Simulation summary

We ran a collision-limit estimate on ωB97M-V//PBE0-D3(BJ) on the gas-phase reaction AlHEt2 → AlHEt + Et (remark: not checked against measurements) and found that its log10 of an upper bound on the high-pressure rate constant in s⁻¹ (200 °C) is -16.6, its log10 of an upper bound on the high-pressure rate constant in s⁻¹ (300 °C) is -10.2 and its log10 of an upper bound on the high-pressure rate constant in s⁻¹ (400 °C) is -5.8.

When rutile TiO2 with 1 Al for Ti and 1 Ta for Ti in 8 formula units (lowest arrangement found, (110) film at 0% biaxial strain, space group Cm, the ideal rutile cell's axes a ≤ b, single domain at 0 K and fixed strain) is calculated with r²SCAN+rVV10 with PBEsol's Born charges and ε∞ (remark: this method missed its lab check; for one orientation of the dopants; the cell is polar, so this may be a frozen ferroelectric's response; undoped rutile TiO2 comes out much too soft), the lowest principal static permittivity is 85.4, the middle principal static permittivity is 88.9 and the highest principal static permittivity is 146.

When a Ga atom (bonded to 4 O at 1.81 to 1.89 Å) in a-InGaZnO4 (cooling rate 270 K/ps) (defect-free quenched configuration #5) is calculated with LAK on r²SCAN geometries (remark: such values missed their lab check; a learned potential made the glass), the quadrupole coupling C_Q of ⁷¹Ga is -20.6 MHz.

When a freestanding 1.75-nm-thick (100)-oriented thin film of cobalt silicide (CoSi) (space group P2_13, #198) (32 atomic layers, both surfaces Co/Si-terminated and cut 0.87 Å above the next Co/Si plane, T = 300 K, transport along the higher-conductivity in-plane <100> direction) is calculated with PBEsol + non-self-consistent spin-orbit coupling on rescaled r²SCAN geometries (remark: not checked against measurements; functionals differ widely on its moments), the ballistic conductance per width is 5.61 G₀/nm, the ballistic conductance per cross-sectional area is 0.248 ×10¹⁵ S/m², the ratio to the bulk's ballistic conductance per area is 3.34 and the ratio to the bulk's conductivity (at the same constant relaxation time) is 2.83.

When a free-standing (110) film of 5 cation layers cut from zinc blende (F-43m) ZnO (indexed on a 4.5 × 4.5 × 4.5 Å cell, bare) is calculated with r²SCAN+rVV10 (remark: not checked against measurements), the surface stress along the cell's 3.21 Å edge (positive if tensile) is -1.51 N/m, the surface stress perpendicular to the cell's 3.21 Å edge (positive if tensile) is -0.07 N/m and the magnitude of the shear surface stress along the cell's 3.21 Å edge is 0.00 N/m.

When an isolated pair of neutral H and Lu atoms (lowest electronic state found, relative to the separate atoms) is calculated with scalar-relativistic PBE0 (remark: not checked against measurements), the interaction energy (1.3 Å apart) is 0.212 eV, the interaction energy (1.4 Å apart) is -1.102 eV and the interaction energy (1.5 Å apart) is -1.986 eV.

We ran GGA-PBEsol on HfO2 (space group P21/c) (baddeleyite structure, axes a < b < c, β = 100°, in shear on (110) along [00-1], other stresses relaxed) (remark: the same calculation in r2SCAN missed its lab check) and found that its ideal shear strength (first peak of the true stress) is 8.38 GPa.

When methanol vapor adsorbed on unpassivated Ni(111) (molecular adsorbate, areal density 1.20 nm⁻²) is calculated with r²SCAN+rVV10, the deformation energy of the surface is 0.06 eV, the deformation energy of the adsorbate is 0.02 eV, the interaction energy of the deformed adsorbate and surface is -0.83 eV, the nonlocal dispersion term of the adsorption energy is -0.23 eV, the zero-point energy change on adsorption is 0.04 eV and the highest harmonic wavenumber of the adsorbate is 3692 cm-1.

We ran rev-vdW-DF2 + harmonic transition-state theory on outward diffusion of F at the Al-terminated γ-TiAl(110) surface (indices of the four-atom cell, 1.5 F atoms/nm², from its most stable site up to 2.15 Å deep to that on the surface) (remark: not checked against measurements) and found that its log10 of the rate constant in s⁻¹ (200 °C) is 8.0, its log10 of the rate constant in s⁻¹ (300 °C) is 8.9 and its log10 of the rate constant in s⁻¹ (400 °C) is 9.5.

We ran r2SCAN meta-GGA on polar orthorhombic (Pca21) ZrO2 with Y on 6.25% of the cation sites and Nb on 6.25% of the cation sites ((001) film at 0% biaxial strain, one quasi-random Zr28Y2Nb2O64 cell, uniform polarization reversal with the polar and spacer layers swapping roles) (remark: not checked against measurements) and found that its switching barrier is 30.5 meV per formula unit, its energy of the reversed state relative to the start, with the dopants left in place is -1.6 meV per formula unit and its spontaneous polarization (half the charge switched along c) is 50.9 μC/cm².

When the reaction [C6H15O3Si]* + Ru(PhEt)(Et-chd) → [C6H15O3Si]Ru(PhEt)* + Et-chd (Ru(PhEt)(Et-chd) = (1-ethyl-1,4-cyclohexadiene)(ethylbenzene)ruthenium) at a full inhibitor layer of trimethoxy(propyl)silane (bound by Si(nPr)(OMe)3 → SiC6H15O3* + ½ H2; 1.9 per nm²) on Ru (0001), bare (10 Pa gas pressure, 1.57 nm² cell) is calculated with transition-state theory on r²SCAN+rVV10 (remark: not checked against measurements; a spectator ligand has slipped on or left its metal; from a constrained structure, not a true saddle; the products lie above the transition state; with estimated vibrations), the log10 of the net rate per site in s⁻¹, ignoring competing reactions (150 °C) is -24.1, the log10 of the net rate per site in s⁻¹, ignoring competing reactions (250 °C) is -19.5 and the log10 of the net rate per site in s⁻¹, ignoring competing reactions (350 °C) is -16.3.

When Cs (space group P6_3/mmc, #194) (r2SCAN-relaxed structure) is calculated with LAK + Boltzmann transport with a constant mean free path (remark: the same calculation in r2SCAN missed its lab check), the apparent carrier density from the size of the mean Hall coefficient at 295 K is 0.870 ×10²² cm⁻³ and the Hall mobility at 295 K per nm of mean free path is 2.25 cm²/(V s).